| Crystal | Case | Theory | Remark | Result |
|---|---|---|---|---|
| amorphous MoO3 with 4.1 OH per nm² (a model of molybdenum's native oxide) | reaction [C2H5O]* + HfCl4 → Cl* + [C2H5O]HfCl3 at a full inhibitor layer of ethanol (bound by EtOH + OH* → C2H5O* + H2O; 3.4 per nm²), less one molecule per cell,, 1.46 nm² cell, gas at 10 Pa | transition-state theory on rev-vdW-DF2//r2SCAN+rVV10 | not checked against measurements; in the adsorbed product the ligand only bridges to the surface; no saddle was found; one patch of a glass that a learned potential made; other bonds change too; the product can fall back, so it assumes a further step that takes 1 s; the products lie above the transition state; with estimated vibrations | log10 of the net rate per site in s⁻¹, ignoring competing reactions (150 °C) 2.2; log10 of the net rate per site in s⁻¹, ignoring competing reactions (250 °C) 4.0; log10 of the net rate per site in s⁻¹, ignoring competing reactions (350 °C) 4.0 |
| clean W(110) | bis(cyclopentadienyl)dihydridomolybdenum adsorbed on a full inhibitor layer of butanethiol (bound by BuSH → C4H9S* + ½ H2; 6.1 per nm²), less one molecule per cell,, lateral cell area: 1.48 nm² | optB88-vdW//r2SCAN+rVV10 | not checked against measurements; the reference layer relaxed to a lower form | molecular adsorption energy (negative if bound) -0.72 eV |
| methyl-terminated amorphous SiO2 with residual OH (2.8 Si-CH3 and 1.4 OH per nm²), a model of SiOCH | reaction [C2H3O2]* + CoCp(CO)2 → [C2H3O2]Co(C5H5)(CO)* + CO (CoCp(CO)2 = dicarbonyl(cyclopentadienyl)cobalt) at a full inhibitor layer of acetic acid (bound by AcOH + OH* → C2H3O2* + H2O; 0.7 per nm²), surface cell area 1.45 nm², p = 10 Pa | transition-state theory on r2SCAN+rVV10 | not checked against measurements; one patch of a glass that a learned potential made; the slab may have a lower form; with estimated vibrations | log10 of the net rate per site in s⁻¹, ignoring competing reactions (150 °C) -19.1; log10 of the net rate per site in s⁻¹, ignoring competing reactions (250 °C) -15.7; log10 of the net rate per site in s⁻¹, ignoring competing reactions (350 °C) -13.3 |
| clean Mo(110) | MoCl5 adsorbed on a full inhibitor layer of benzenethiol (bound by PhSH → C6H5S* + ½ H2; 2.0 per nm²), less one molecule per cell,, lateral cell area: 1.54 nm² | rev-vdW-DF2//r2SCAN+rVV10 | not checked against measurements; its electronic state is in doubt | molecular adsorption energy (negative if bound) -6.48 eV |
| w-CoO(0001) with a bridging OH density of 5.7 × 10¹⁴ cm⁻² (Co native oxide model) | reaction Ru(tmm)(CO)3 → C7H5O3Ru* + H* (by C-H scission, and then H2O leaves to the gas; Ru(tmm)(CO)3 = tricarbonyl(trimethylenemethane)ruthenium) at a full inhibitor layer of 3-hexyne (bound by hexyne + H* → C6H11*; 2.8 per nm²), less one molecule per cell,, lateral cell area: 1.40 nm² | optB88-vdW//r2SCAN+rVV10 | not checked against measurements; from a constrained structure, not a true saddle; the highest top is that of the by-product's leaving; the true top may be higher; this method nearly closes the oxide's gap | transition-state energy (relative to the separated reactants) 1.04 eV; activation barrier (from the adsorbed state) 1.85 eV; energy of an earlier top, at which the bonds change (relative to the separated reactants) 0.25 eV |
| amorphous HfO2 with 6.7 OH/nm² | reaction [C8H17S]* + HfCp(NMe2)3 → NMe2* + [C8H17S]Hf(C5H5)(NMe2)2 (HfCp(NMe2)3 = (cyclopentadienyl)tris(dimethylamido)hafnium) at a full inhibitor layer of 1-octanethiol (bound by OctSH + OH* → C8H17S* + H2O; 4.2 per nm²), less one molecule per cell,, lateral cell area: 1.19 nm² | ωB97M-V//r2SCAN+rVV10 | not checked against measurements; one patch of a glass that a learned potential made | reaction energy (from the separated reactants to the adsorbed products) -0.63 eV |
| clean TiN(100) | reaction Mo(CO)6 → Mo(CO)5* + CO* at a full inhibitor layer of 1,3-dimethylimidazol-2-ylidene (bound by IMe → C5H7N2* + ½ H2; 3.4 per nm²), less one molecule per cell,, lateral cell area: 1.78 nm² | rev-vdW-DF2//r2SCAN+rVV10 | not checked against measurements; from a constrained structure, not a true saddle | transition-state energy (relative to the separated reactants) 0.15 eV; activation barrier (from the adsorbed state) 0.89 eV; shift of the transition-state energy by the inhibitor (inhibited less uninhibited surface, each at its best site) 0.72 eV |
| clean Ru(10-10) | reaction Ru(EtCp)2 → C14H17Ru* + H* (by C-H scission; Ru(EtCp)2 = bis(ethylcyclopentadienyl)ruthenium) at a full inhibitor layer of (dimethylamino)trimethylsilane (bound by SiMe3(NMe2) → SiC5H14N* + ½ H2; 2.2 per nm²), surface cell area 0.92 nm², p = 10 Pa | transition-state theory on r2SCAN+rVV10 | not checked against measurements; r2SCAN+rVV10's magnetism here may be an artefact; with estimated vibrations | log10 of the reverse rate constant in s⁻¹ (250 °C) 6.0; log10 of the reaction probability per collision (250 °C) -0.2 |
| clean Cu(111) | HfCl4 adsorbed on a full inhibitor layer of CF3C2H4SH (bound by CF3C2H4SH → C3H4SF3* + ½ H2; 6.1 per nm²), lateral cell area: 1.48 nm² | optB88-vdW//r2SCAN+rVV10 | not checked against measurements | molecular adsorption energy (negative if bound) -0.49 eV |
| adsorbate-free amorphous Al2O3 | reaction Ru(EtCp)2 → Ru(EtCp)* + EtCp* (Ru(EtCp)2 = bis(ethylcyclopentadienyl)ruthenium) at a full inhibitor layer of aniline (bound by aniline → C6H6N* + H*; 2.7 per nm²), less one molecule per cell,, lateral cell area: 1.11 nm² | rev-vdW-DF2//r2SCAN+rVV10 | not checked against measurements; one patch of a glass that a learned potential made | reaction energy (from the separated reactants to the adsorbed products) 2.51 eV |
| clean Co(0001) | reaction Ru(acac)2(CO)2 → Ru(acac)2(CO)* + CO* (Ru(acac)2(CO)2 = bis(acetylacetonato)dicarbonylruthenium), surface cell area 1.47 nm², p = 10 Pa | transition-state theory on r2SCAN+rVV10 | this method missed its lab check on sticking probabilities; crowded by its periodic images; the adsorbed molecule has a nearly broken bond; with estimated vibrations | log10 of the prefactor of the reaction from the adsorbed state in s⁻¹ (250 °C) 13.9; log10 of the rate constant of the reaction from the adsorbed state in s⁻¹ (250 °C) 3.2 |
| bare NiSi(010), in the setting Pnma, whose b is the shortest axis | reaction RuCp2 → Ru(C5H5)* + C5H5* (RuCp2 = bis(cyclopentadienyl)ruthenium), 1.13 nm² cell, gas at 10 Pa | transition-state theory on rev-vdW-DF2//r2SCAN+rVV10 | this method missed its lab check on sticking probabilities; a higher saddle may lie on the way; a structure isn't fully relaxed; crowded by its periodic images; the adsorbed molecule has a nearly broken bond; the path was followed in a higher electronic state; the slab has a lower form | log10 of the net rate per site in s⁻¹, ignoring competing reactions (150 °C) -3.6; log10 of the net rate per site in s⁻¹, ignoring competing reactions (250 °C) -0.6; log10 of the net rate per site in s⁻¹, ignoring competing reactions (350 °C) 1.5; log10 of the net rate per site in s⁻¹, ignoring competing reactions (450 °C) 2.6 |
| amorphous Si3N4 with 4.3 NH2 and 4.3 NH per nm², carrying the product of N-H* + Ru(cymene)(chd) → N-Ru(cymene)(chd·H)* | reaction Ru(cymene)(chd·H)* + H2 → RuH(cymene)(chd·H)* + H* (with that H on an atom that held the fragment), lateral cell area: 1.16 nm² | HSE06-D3(BJ)//r2SCAN+rVV10 | not checked against measurements; its edge-sharing tetrahedra may be unusually reactive; one patch of a glass that a learned potential made; the reference surface relaxed to a lower form; the slab has a lower form; the surface rearranged as it relaxed | reaction energy (from the separated reactants to the adsorbed products) 0.01 eV |
| amorphous Ta2O5 with 4.7 OH/nm² after O-H* + Ru(cymene)(chd) → O-Ru(cymene)(chd·H)* | reaction Ru(cymene)(chd·H)* + H2 → RuH(cymene)(chd·H)* + H* (with that H on an atom that held the fragment), surface cell area 1.27 nm², p = 10 Pa | transition-state theory on ωB97M-V//r2SCAN+rVV10 | not checked against measurements; a by-product's leaving isn't counted; a lower path may exist; a product has no bond to the surface, and might desorb; one patch of a glass that a learned potential made; other bonds change too; the product can fall back, so it assumes a further step that takes 1 s; the slab has a lower form; with estimated vibrations | log10 of the net rate per site in s⁻¹, ignoring competing reactions (150 °C) -7.4; log10 of the net rate per site in s⁻¹, ignoring competing reactions (250 °C) -6.5; log10 of the net rate per site in s⁻¹, ignoring competing reactions (350 °C) -7.2; log10 of the net rate per site in s⁻¹, ignoring competing reactions (450 °C) -7.7 |